Computed values

- D022 HfAl<sub>3</sub>: PET-MAD-S 1.6 (machine-learned potential) volume per atom 17 Å³ per atom
- In2AlNSb2 in Cm: SevenNet-0 (machine-learned potential) (remark: doubtful: it relaxed to a cell whose proportions differ from the given one's by over 8%) volume per atom 26 Å³ per atom
- La2PbHfO6 in R-3, at 3 GPa: r2SCAN+SOC volume per atom 16 Å³ per atom
- HfTi<sub>2</sub>VO<sub>8</sub> in Pmmm, uniaxially strained by +2% along [001]: MACE-MPA-0 (machine-learned potential) volume per atom 11 Å³ per atom